We ran r2SCAN on O at the Σ5 [001] symmetric tilt grain boundary with (210) boundary plane in fcc Al (1.12 solute atoms per nm²) (remark: this method missed its lab check) and found that its most negative segregation energy among the sites, from the most stable site in bulk Al (negative = attractive) is -0.23 eV. We ran r2SCAN ΔSCF on r2SCAN+rVV10 geometries on a C atom (in a molecule with no bond to the surface; bonded to 3 H and Si; one of 6 alike) of intact adsorbed SiMe3(NHSiMe3) on OH-terminated α-cristobalite SiO₂(101) bearing 4.9 single Si–OH groups per square nanometer (coverage 0.61 per nm²) (remark: not checked against measurements) and found that its core-level C 1s binding-energy shift (relative to C bonded to 3 H and Si in gaseous SiMe3(NHSiMe3)) is -0.15 eV. We ran rev-vdW-DF2 on atomic H on Cp-precovered Rh(211) (1.7 Cp/nm²) (1.78 nm² cell) (remark: this method missed its lab check on clean surfaces; the search may have missed a lower arrangement of the layer; the clean surface's cell may differ in width) and found that its change in adsorption energy relative to the clean surface (positive = weaker binding) is -0.03 eV. We ran ωB97M-V without VV10//ωB97X-D3(BJ) on gaseous WOCl4(thf) (name: tetrachlorooxo(tetrahydrofuran)tungsten) (remark: not checked against measurements) and found that its isotropic static electronic polarizability is 23.0 Å³.